First-principles data

HSE06 on r²SCAN geometries gives a Ga atom (neighbours O at 1.82, 1.82, 1.86 and 1.91 Å; nearest metal Ga at 2.99 Å; 4.97 Å from the defect) at an O vacancy holding one H (charge 0; as H on metal; the missing O was bonded to 1 Ga and 2 Zn; nearest metals Zn at 1.6 Å, Ga at 1.9 Å, Zn at 1.9 Å, Ga at 3.3 Å and Ga at 3.4 Å) in amorphous gallium-zinc oxide (1:1 Ga:Zn) (remark: not checked against measurements; a learned potential made the glass; this method's Ga and In couplings were 30 to 70% too small in two measured radicals; the isotropic part lacks core polarization; this form is never the stable one in HSE06) an A$_{iso}$(⁶⁹Ga) of 100 MHz, a gallium-69 principal hyperfine value of least magnitude of 94.0 MHz, an intermediate-magnitude principal component of the gallium-69 hyperfine interaction of 95.0 MHz and a principal ⁶⁹Ga hyperfine coupling constant of largest magnitude of 111 MHz. r2SCAN gives a Ga atom (neighbours O at 1.87, 1.87 and 1.93 Å; H at 1.54 Å; nearest metal In at 2.93 Å; 1.54 Å from the defect) at an O vacancy holding one H (charge 0; as H on metal; the missing O was bonded to 2 In and 1 Ga; nearest metals In at 2.0 Å, Ga at 2.2 Å, Ga at 2.9 Å, In at 3.3 Å and In at 3.6 Å) in amorphous indium-gallium oxide (3:1 In:Ga) (remark: not checked against measurements; a learned potential made the glass; it may ionize in a larger cell; this method's Ga and In couplings were 30 to 70% too small in two measured radicals; the isotropic part lacks core polarization; this form is never the stable one in HSE06) an A$_{iso}$(⁶⁹Ga) of 131 MHz, a gallium-69 principal hyperfine value of least magnitude of 124 MHz, an intermediate-magnitude principal component of the gallium-69 hyperfine interaction of 124 MHz and a principal ⁶⁹Ga hyperfine coupling constant of largest magnitude of 144 MHz. r2SCAN gives a Ga atom (neighbours O at 1.90, 1.91, 1.97, 2.00 and 2.03 Å; H at 2.02 Å; nearest metal Ga at 2.81 Å; 1.86 Å from the defect) at an O vacancy holding one H (charge 0; as H on metal; the missing O was bonded to 3 Ga; nearest metals Ga at 1.9 Å, Ga at 1.9 Å, Ga at 2.5 Å, Ga at 3.3 Å and Ga at 3.5 Å) in amorphous indium-gallium oxide (1:5 In:Ga) (remark: not checked against measurements; a learned potential made the glass; this method's Ga and In couplings were 30 to 70% too small in two measured radicals; the isotropic part lacks core polarization; this form is never the stable one in HSE06) an A$_{iso}$(⁶⁹Ga) of 87.4 MHz, a gallium-69 principal hyperfine value of least magnitude of 83.5 MHz, an intermediate-magnitude principal component of the gallium-69 hyperfine interaction of 83.7 MHz and a principal ⁶⁹Ga hyperfine coupling constant of largest magnitude of 95.0 MHz. LAK on r²SCAN geometries predicts that a Ga atom (neighbours O at 1.85, 1.86, 1.92 and 2.00 Å; nearest metal In at 3.15 Å; 2.06 Å from the defect) at an O vacancy (charge +1; the missing O was bonded to 3 Ga; nearest metals Ga at 1.8 Å, Ga at 2.1 Å, Ga at 3.0 Å, Zn at 3.1 Å and Ga at 3.5 Å) in amorphous phase of In-Ga-Zn-O with 1:4:1 cation stoichiometry (remark: not checked against measurements; a learned potential made the glass; the isotropic part lacks core polarization; this form is never the stable one in HSE06) has an A$_{iso}$(⁶⁹Ga) of 192 MHz, a gallium-69 principal hyperfine value of least magnitude of 180 MHz, an intermediate-magnitude principal component of the gallium-69 hyperfine interaction of 183 MHz and a principal ⁶⁹Ga hyperfine coupling constant of largest magnitude of 214 MHz.